Computed values

DFT-PBEsol gives randomly placed C atoms on N sites in Ta2N [P-3m1] (12.1 per 100 lattice sites, or 36% of the N sites) a density of states at the Fermi level of 0.36 states/(eV atom).

ωB97M-V/SMD//B3LYP-D4 predicts that neutral Si–N bond hydrolysis in Si(NH2)3–NHCH3 (SiCN cluster model) in water (3 additional explicit water molecules, pure water, associative mechanism) (remark: this method missed its lab check) has a Gibbs energy of the reactant complex relative to the separated reactants (25 °C) of 9.1 kJ/mol, a Gibbs energy of the first transition state relative to the separated reactants (Si-O forms, 25 °C) of 63.3 kJ/mol, a Gibbs energy of the intermediate relative to the separated reactants (adduct, 25 °C) of -11.3 kJ/mol, a Gibbs energy of the second transition state relative to the separated reactants (Si-N breaks, 25 °C) of -6.2 kJ/mol and a Gibbs energy of the product complex relative to the separated reactants (25 °C) of -59.3 kJ/mol.

B2GP-PLYP-D3(BJ)//ωB97X-D3(BJ) gives the electron-induced loss of a singly charged iodine cation from gas-phase CCl2I2 leaving neutral CCl2I and 2 free electrons (remark: this method's mean absolute error is over its lab check's limit) a thermochemical threshold energy at 0 K of 11.89 eV.

rev-vdW-DF2 gives SiCl3F_ad → SiCl3_ad + F_ad on PtSi (011) (Si-terminated, axes b < a < c) a F-Si distance in the transition state (breaking bond) of 1.79 Å, a magnitude of the transition state's imaginary frequency (rigid slab) of 128 cm-1, a net Bader charge on the adsorbate in the transition state of -0.50 e and a zero-point correction to the forward barrier of -0.05 eV.

RPBE ΔSCF on r²SCAN+rVV10 geometries predicts that an N atom (in C2H6N; bonded to 2 C, and to 2 Mo of the surface) of reacted ZrCp(NMe2)3 (split into C9H17N2Zr (on Mo and O) and C2H6N (on Mo)) on Mo(110)-(2×1)-O (θ = 1/2, 3-fold hollow sites) (adsorbed at a surface density of 0.89 × 10¹⁴ per cm²) (remark: its lab check passed, but had no case like this; other products may be lower) has a core-level N 1s binding energy (from the Fermi level, calibrated to one measured line) of 398.33 eV.

PBEsol on HSE06 geometries predicts that Mg incorporated on the Ga sublattice in beta-Ga2O3 [No. 12] (charge 0, spin 1/2, on the Ga site with 6 O at a mean 2.00 Å, about C1 symmetry, nucleus: Ga with 4 O at 1.81 to 1.86 Å, 3.29 Å from the atom with the most spin) (remark: the isotropic part lacks core polarization) has an isotropic ⁶⁹Ga hyperfine coupling a of -18.3 MHz and an axial ⁶⁹Ga hyperfine coupling b (A∥ = a + 2b) of 0.66 MHz.

LAK gives CsCl-type RhAl (structure optimized with r2SCAN) a product ρλ of resistivity and mean free path (constant mean free path) of 17.9 ×10⁻¹⁶ Ω m².

B2GP-PLYP-D3(BJ)//ωB97X-D3(BJ) gives the gas-phase dissociative ionization e⁻ + AlH2(SiMe3) → AlH2 + SiMe3⁺ + 2 e⁻ (remark: not checked against measurements) a thermochemical threshold energy at 0 K of 9.04 eV.

DFT-r2SCAN predicts that a Zn atom (bonded to 4 O; to 3 O without the defect; 2.38 Å from the defect) at interstitial H (charge -1; as a hydroxyl; nearest metals Zn at 2.4 Å, Zn at 2.5 Å, Zn at 2.6 Å, In at 3.1 Å and Ga at 3.3 Å) in amorphous InGaZnO4 of low density (5.24 g/cm³) (remark: not checked against measurements; a learned potential made the glass; metals trap two of the electrons, and in HSE06 such forms are almost never as stable as charge +1; includes a lasting rearrangement of the glass; without the cell's charged background, about 0.2 eV higher per unit of positive charge; with the core hole its sign may differ) has an initial-state Zn 1s binding-energy shift (relative to its element's mean in the defect-free film) of -0.28 eV and an initial-state Zn 1s binding-energy shift (relative to the same atom without the defect) of -0.73 eV.

r²SCAN+rVV10 predicts that one Ar atom on free-standing monolayer h-BN with a four-atom hole (one N and its three neighbours) whose 6 rim atoms each carry one H (bound by physisorption) has a distance from the sheet's mid-plane of 2.53 Å, a lateral distance from the defect's centre of 1.49 Å, a Bader charge of Ar of 0.00 e, a shortest distance from the guest Ar to the sheet's H of 2.84 Å, a shortest distance from the guest Ar to the sheet's B of 3.56 Å and a largest displacement of an atom of the sheet of 0.03 Å.

HSE06+D3(BJ)//r²SCAN+rVV10 gives an isolated Ru adatom on Cl-terminated Si(100)-(2×1) (one Cl per dimer atom) (any adsorbate–surface reaction included) (remark: the same calculation in r2SCAN+rVV10 missed its lab check; an atom lies within the surface; it reacts with the surface, and a lower structure may well be missing) a binding energy against the free atom (positive if bound) of 4.28 eV.

PBE0-D3(BJ)/SMD//B3LYP-D4 gives the aqueous cleavage of the B-O bond of B(OH)2-OSi(OH)3 (a cluster model of borosilicate glass) by F⁻ with NH4⁺ (3 further explicit waters, etchant at 1 mol/L, its parts already together, associative path) (remark: this method missed its lab check; the change with temperature is unreliable) a log10 of the Eyring rate per bond in s⁻¹ (80 °C, 1 mol/L of preassociated etchant) of 2.7.

rev-vdW-DF2 gives a pair of chlorine atoms replacing neighboring sulfur atoms on opposite faces of a free-standing 2H-phase MoS2 monolayer (remark: such values missed their lab check) a transition level above valence band (+2/+1) of 0.14 eV, a transition level below conduction band (+2/+1) of 1.59 eV, a transition level relative to the vacuum level (+2/+1) of -6.02 eV, a transition level above valence band (+1/0) of 1.03 eV, a transition level below conduction band (+1/0) of 0.70 eV and a transition level relative to the vacuum level (+1/0) of -5.13 eV.

r²SCAN+rVV10 gives a neutral Te atom on P's site in bare InP (001) slab with a mixed-dimer 2×4 reconstruction (2.77 nm² surface cell) a Bader charge of the Te atom (in the top atomic layer) of -0.62 e, a Bader charge of the Te atom (in the third atomic layer) of -0.71 e, a Bader charge of the Te atom (in the fifth atomic layer) of -0.68 e and a Bader charge of the Te atom (in the seventh atomic layer) of -0.68 e.

scalar-relativistic PBE0 gives an isolated pair of neutral Na and Te atoms (lowest electronic state found, relative to the separate atoms) (remark: not checked against measurements) an interaction energy (2.2 Å apart) of -0.710 eV and an interaction energy (2.4 Å apart) of -1.650 eV.

DFT-PBEsol gives the band of the umbrella of CH3 bonded to N (mixed with the antisymmetric deformation of CH3 bonded to N; 2 modes per cell) at the reacting site after the step SiMe3(NMe2) → SiMe3* + NMe2* on pristine m-HfO2(-111) surface (cell area 1.3 nm²) (remark: such values missed their lab check in r2SCAN+rVV10; the product may have lower forms) a harmonic wavenumber (intensity-weighted mean) of 1365 cm-1.

r²SCAN+rVV10 gives a stack of 7 WS2 monolayers arranged as AbA BcB CaC AbA BcB CaC AbA (atomic planes listed from the bottom, A/B/C for anions and a/b/c for cations) (remark: not checked against measurements) a mean electrostatic potential at layer 5's atoms minus layer 4's (from the bottom) of -55.4 mV, an electron transfer upward from layer 4 to layer 5 of 1.70 ×10¹² cm⁻², a mean electrostatic potential at layer 6's atoms minus layer 5's (from the bottom) of -55.4 mV, an electron transfer upward from layer 5 to layer 6 of 1.69 ×10¹² cm⁻², a mean electrostatic potential at layer 7's atoms minus layer 6's (from the bottom) of -60.5 mV and an electron transfer upward from layer 6 to layer 7 of 1.75 ×10¹² cm⁻².

scalar-relativistic r²SCAN gives the titanium–technetium neutral-atom pair in isolation (lowest state found, a positive value means Tc is the positive end of the dipole) a dipole moment (0.25 Å apart) of 2.89 D, a dipole moment (0.3 Å apart) of 2.90 D, a dipole moment (0.35 Å apart) of 0.14 D, a dipole moment (0.4 Å apart) of -1.13 D, a dipole moment (0.45 Å apart) of -3.34 D and a dipole moment (0.5 Å apart) of -4.77 D.

HSE06 on r²SCAN geometries predicts that an O atom (bonded to 1 In and 2 Ga; 3.50 Å from the defect) at interstitial H (charge -1; as a hydroxyl; nearest metals In at 2.5 Å, In at 2.6 Å, In at 2.6 Å, Ga at 2.9 Å and In at 3.0 Å) in a-In–Ga–Zn–O with cation ratio In:Ga:Zn = 1:2:1 (remark: such values missed their lab check; a learned potential made the glass; it may ionize in a larger cell; metals trap two of the electrons, and in HSE06 such forms are almost never as stable as charge +1; includes a lasting rearrangement of the glass) has a quadrupole coupling C_Q of ¹⁷O of 6.09 MHz.

r²SCAN+rVV10 predicts that the reaction O-H* + HfCp(OMe)3 → O-Hf(OMe)3* + CpH (HfCp(OMe)3 = (cyclopentadienyl)trimethoxohafnium) on wurtzite-structure (B4) CoO(0001) with 5.7 bridging OH per nm², standing in for the native oxide of cobalt (1.40 nm² supercell) (remark: this method missed its lab check on barriers; other bonds change too) has a transition-state energy (relative to the separated reactants) of -1.55 eV.

rev-vdW-DF2 gives an ordered monolayer of the thiol C8H18S (R-SH → RS* + ½ H2, R = octyl) on bare Cu(111) surface (coverage 5.21 molecules nm⁻², 2 per surface cell) (remark: not checked against measurements) a work function of the uncoated surface of 5.07 eV.

DFT-r2SCAN gives an interstitial H atom in cubic Pd [No. 225] (H at its most stable position as ranked without ZPE, 4 Pd in the first coordination shell) (remark: run without spin, though r2SCAN would give the crystal moments) a shortest H-Pd distance of 1.77 Å and a distance of H from the nearest ideal Pd site of 1.69 Å.

HSE06 on r²SCAN+rVV10 geometries predicts that layered hexagonal (held flat) Zn0.67Mg0.33O with Ga on 12.5% of the cation sites and compensating vacancies on 6.25% of the cation sites (stress-free, one quasi-random Zn23Mg16Ga6O48 cell) (remark: not checked against measurements) has a highest filled level relative to the wurtzite phase's (aligned at the anions) of 0.19 eV and a lowest empty level relative to the wurtzite phase's (aligned at the anions) of 0.10 eV.

r²SCAN+rVV10 predicts that a single Ru adatom on clean GaAs(110) (remark: functionals disagree on its spin) has a distance to the nearest Ga atom (at the easiest hop's saddle) of 2.40 Å, a height above the clean surface's outermost atom (at the easiest hop's saddle) of -0.28 Å, a Bader charge (at the easiest hop's saddle) of 0.00 e and a magnitude of its Hirshfeld spin moment (at the easiest hop's saddle) of 1.74 μB.